Simulation summary

SiC (P63mc), S on C's site at the Si core of the Frank partial of vacancy type, 4H polytype, Burgers vector 1/4[0001], line along ⟨11-20⟩, fault plane (0001), lowest core structure found, one defect per 12.3 Å of line / r2SCAN meta-GGA / d_min(S–X) in bulk, X = any neighboring atom, charge state +2: 2.18 Å / Löwdin atomic charge on S in the bulk (q = +2): 0.00 e